{"compound": "gallium zinc oxide (amorphous, 1 Ga per 2 Zn)", "system": "O atom (bonded to 4 Zn; 3.09 Å from the defect) at an O vacancy holding one H (charge -1; as H on metal; the missing O was bonded to 1 Ga and 2 Zn; nearest metals Zn at 1.4 Å, Ga at 1.6 Å, Zn at 2.3 Å, Zn at 3.2 Å and Zn at 3.3 Å)", "method": "r2SCAN", "remark": "not checked against measurements; a learned potential made the glass; metals trap two of the electrons, and in HSE06 such forms are almost never as stable as charge +1; without the cell's charged background, about 0.2 eV higher per unit of positive charge; with the core hole its sign may differ", "initial-state O 1s binding-energy shift (relative to its element's mean in the defect-free film) [eV]": 0.26, "initial-state O 1s binding-energy shift (relative to the same atom without the defect) [eV]": 0.02}
{"compound": "gaseous SbH3", "system": "name: antimony trihydride", "method": "binary-encounter-Bethe (BEB) theory on G0W0 levels//ωB97X-D3(BJ)", "remark": "this method missed its lab check", "peak total electron-impact ionization cross section [Å²]": 6.34}
{"compound": "(0001)-oriented α-Al2O3 with a hydroxylated surface (15.3 bridging OH sites/nm²)", "system": "band of the bend of OH bonded to two Al (the 3rd highest in wavenumber of 3 such; 2 modes per cell) at the reacting site before the step Ru(dmbd)(CO)3 → Ru(dmbd)(CO)2* + CO (dmbd = 2,3-dimethylbutadiene), slab model with a cell area of 1.4 nm²", "method": "r2SCAN+rVV10", "remark": "such values missed their lab check in r2SCAN+rVV10; less sure, as it couples to atoms that were held", "harmonic wavenumber (intensity-weighted mean) [cm-1]": 763, "harmonic wavenumber with D in place of H [cm-1]": 610}
{"compound": "bare (-111) surface of monoclinic HfO2", "system": "reaction SiH3(NiPr2) → SiH3* + NiPr2* (dissociative adsorption), computational cell spanning 1.31 nm^2", "method": "r2SCAN+rVV10", "highest occupied level of the slab (before the step, relative to vacuum) [eV]": -6.86, "lowest unoccupied level of the slab (before the step, relative to vacuum) [eV]": -2.34, "change in the cell's outward dipole (at the transition state, from the surface before the step) [e Å]": 0.11}
{"compound": "GaN", "system": "Fe substituting for Ga complexed with the N vacancy, total magnetization (μB): 5 for q = +3, 4 for q = +2, metastable minimum for q = +2", "method": "HSE06 + one-dimensional multiphonon theory", "remark": "the carrier moves to other atoms on the way, and a lower barrier may exist; from an extrapolated curve; other routes probably dominate; such values missed their lab check badly, and real capture can be far faster", "direct multiphonon capture cross-section at 300 K (electron capture at charge +3) [cm²]": 6.9e-24, "direct multiphonon capture cross-section at 450 K (electron capture at charge +3) [cm²]": 7e-23, "direct multiphonon capture coefficient at 300 K (electron capture at charge +3) [cm³/s]": 1.8e-16, "activation energy of the capture cross-section near 300 K (electron capture at charge +3) [eV]": 0.12}
{"compound": "grain-boundary diffusion of Co along the (20-21)[1-210] symmetric tilt boundary of hcp Ru", "method": "PBEsol", "remark": "the same calculation in r2SCAN missed its lab check", "energy of the substitutional Co above the most stable state of Co there [eV]": 0.00, "energy of the pair of substitutional Co and a vacancy on Ru sites above the most stable state of Co there [eV]": 1.98}
{"compound": "4H-SiC", "space_group": "P6_3mc", "system": "Si on the C site complexed with Ti substituting for Si, polytype 4H, total charge Q = +1, local symmetry C_3v", "method": "PBEsol at r2SCAN's lattice", "mean distance from Si to 3 Si neighbours (for the defect's Si) [Å]": 2.203}
{"compound": "one N2 molecule on free-standing pristine monolayer InSe", "method": "transition-state theory on rev-vdW-DF2 on r2SCAN+rVV10 geometries", "remark": "not checked against measurements; bonds of the sheet break open; rough, by a factor of ten or more; no tunnelling", "log10 of the rate of crossing the barrier through the sheet in s⁻¹ (per opening, from the gas at 1 bar, 25 °C)": -50.0, "log10 of the rate of crossing the barrier through the sheet in s⁻¹ (per opening, from the gas at 1 bar, 400 °C)": -19.0}